Computed values

otherwise H-covered Si(110), reaction SiCl3* + H* → SiCl2* + HCl(g) (elimination from an adsorbed fragment; the group's Cl leaves with the other site's H, and its Si atom bonds to that site) at two bonded surface atoms (Si-SiCl3 and Si-H), 1.25 nm² cell | RPBE//r2SCAN+rVV10 (remark: not checked against measurements) | reaction energy (to the separated products): 1.88 eV | reaction energy (to the adsorbed products, before desorption): 2.01 eV | desorption energy of the gaseous product: -0.12 eV
gas-phase dissociation BCl(NEt2) → BCl + NEt2 | PBE0-D3(BJ)//ωB97X-D3(BJ) (remark: not checked against measurements) | bond dissociation energy at 0 K: 3.85 eV
a-InGaZnO4 cooled at a rate of 270 × 10¹² K/s, In atom (with a share of the trapped electrons; neighbours O at 2.12, 2.17, 2.24 and 2.29 Å; nearest metal Zn at 2.60 Å; 1.85 Å from the defect) at an O vacancy (charge 0; the missing O was bonded to 2 In, 1 Ga and 1 Zn; nearest metals Zn at 1.8 Å, In at 1.9 Å, In at 2.7 Å, Ga at 3.3 Å and Ga at 3.5 Å) | r²SCAN (remark: such values missed their lab check, which had only other elements; a learned potential made the glass; includes a lasting rearrangement of the glass) | quadrupole coupling C_Q of ¹¹⁵In: -349 MHz | field-gradient asymmetry η: 0.51
fluorinated wurtzite ZnO(10-10), with 11.9 F per nm², surface O atom (bonded to 3 Zn, and to Hf of the adsorbate; 1.7 Å below the adsorbate-free surface's top heavy atom) beside reacted HfCl4 (split into Cl3Hf (on F, O and Zn) and Cl (on Zn)), areal coverage of 0.75 per square nanometer | HSE06 ΔSCF on r2SCAN+rVV10 geometries (remark: its lab check passed, but had no case like this; the surface is metastable, as it has a lower form; other products may be lower) | core-level O 1s binding energy (from the vacuum level of the adsorbate-free surface, calibrated to one measured line): 537.61 eV | core-level O 1s binding-energy shift (relative to the substrate's own line): 0.36 eV
bare Ru(0001), reaction Hf(NO3)4 → HfN4O12* (with its ring open) at a full inhibitor layer of bis(dimethylamino)dimethylsilane (bound by SiMe2(NMe2)2 → SiC6H17N2* + ½ H2; 1.9 per nm²), less one molecule per cell,, 1.57 nm² cell, gas at 10 Pa | transition-state theory on rev-vdW-DF2//r2SCAN+rVV10 (remark: not checked against measurements; an upper limit; other bonds change too; with estimated vibrations) | log10 of the net rate per site in s⁻¹, ignoring competing reactions (150 °C): 4.1 | log10 of the net rate per site in s⁻¹, ignoring competing reactions (250 °C): 4.0 | log10 of the net rate per site in s⁻¹, ignoring competing reactions (350 °C): 4.0
breakdown of COOH already adsorbed on rhodium (111) into CO* and OH* | rev-vdW-DF2 (remark: not checked against measurements) | reaction energy (each species adsorbed separately): -0.53 eV
aqueous equilibrium [Ce(H2O)9]⁴⁺ ⇌ [Ce(OH)(H2O)7]³⁺ + H2O + H⁺ | ωB97M-V/SMD//B3LYP-D4 with no outer waters and a literature proton hydration energy (remark: this method missed its lab check; the method's mean absolute error on like measurements is 4.1 log units) | pKa at 25 °C: -11.8 | standard Gibbs energy of reaction at 25 °C: -67.3 kJ/mol
bcc-Mo(110)/O/bcc-Mo(110) with an interfacial O areal density of 55.2 nm⁻², bottom-up layer sequence, 0° between close-packed rows | r2SCAN + Landauer transport (remark: this method missed its lab check on sharp joins of pure metals; an idealized interface; a lower structure may exist) | specific resistance of one spin channel alone (spin up): 22.0 fΩ m² | specific resistance of one spin channel alone (spin down): 68.9 fΩ m²
Sr4Ti3O10 (Ruddlesden-Popper), (001) film at -1% biaxial strain, space group Cmce, the ideal Ruddlesden-Popper cell's axes a ≤ b | PBEsol (remark: the same calculation in PBEsol on the r2SCAN+rVV10 structure missed its lab check) | optical permittivity along a: 5.77 | optical permittivity along b: 5.77 | optical permittivity along c: 5.48
AlN(0001), with NH2 on three in four of the top Al atoms and NH3 on the rest, reaction N-H* + Ru(C6H6)(chd) → N-Ru(C6H6)(chd·H)* (Ru(C6H6)(chd) = (benzene)(1,3-cyclohexadiene)ruthenium), 1.00 nm² cell, gas at 10 Pa | transition-state theory on HSE06-D3(BJ)//r2SCAN+rVV10 (remark: r2SCAN+rVV10 missed its lab check on sticking probabilities; a lower path may exist; includes a surface proton's move; the polar slab has an unscreened field; the product can fall back, so it assumes a further step that takes 1 s) | log10 of the net rate per site in s⁻¹, ignoring competing reactions (150 °C): -24.7 | log10 of the net rate per site in s⁻¹, ignoring competing reactions (250 °C): -22.9 | log10 of the net rate per site in s⁻¹, ignoring competing reactions (350 °C): -21.6 | log10 of the net rate per site in s⁻¹, ignoring competing reactions (450 °C): -20.7
Au (gold) in Fm-3m, cubic, jump of one solute Si atom into a neighboring Au vacancy, d = 2.92 Å, Δ(x, y, z) = (0, 0.5, 0.5) in fractional coordinates | RPBE + a wind-force scattering model (remark: the same calculation in r2SCAN missed its lab check; another atom leaves its site on the way) | electron-wind coefficient K, the wind's effective charge times the resistivity (negative if pushed along the electron flow) (current along the jump): -271 μΩ cm
GaN(0001) with 3/4 ML of F (1 ML = one per top-layer Ga atom), surface Ga atom (bonded to 3 N and 2 F; 1.8 Å below the surface's top heavy atom; one of 3 alike) | r2SCAN ΔSCF on r2SCAN+rVV10 geometries (remark: its lab check passed, but had no case like this; the slab has an unscreened polarization field; the slab's own field lowers the top's lines by roughly 0.2 eV against the substrate's) | core-level Ga 2p3/2 binding-energy shift (relative to the substrate's own line): 0.72 eV | initial-state part of the Ga 2p3/2 shift (relative to the substrate's own line): 0.29 eV
single Nb adatom on a free-standing pristine 1H-WS2 monolayer, as adsorbed | r2SCAN+rVV10 (remark: this method missed its lab check) | distance from the sheet's mid-plane: 2.99 Å
formation of the SiBr2I⁺/H⁻ ion pair in electron collisions with free SiHBr2I molecules | ωB97M-V//ωB97X-D3(BJ) (remark: not checked against measurements) | thermochemical threshold energy at 0 K: 10.34 eV
gas-phase dissociation 4-NCC6H4NH2 → C7H5N2 (SMILES N#Cc1ccc([NH])cc1) + H, parent molecule: 4-aminobenzonitrile | CCSD(T)//ωB97X-D3(BJ) (remark: not checked against measurements) | bond dissociation energy at 0 K: 3.97 eV
an isolated pair of neutral Sc and Pd atoms, lowest electronic state found, relative to the separate atoms | scalar-relativistic ωB97M-V (remark: not checked against measurements) | interaction energy (0.25 Å apart): 9974.9 eV | interaction energy (0.3 Å apart): 6628.7 eV | interaction energy (0.35 Å apart): 4447.9 eV | interaction energy (0.4 Å apart): 3108.3 eV | interaction energy (0.45 Å apart): 2242.0 eV | interaction energy (0.5 Å apart): 1656.5 eV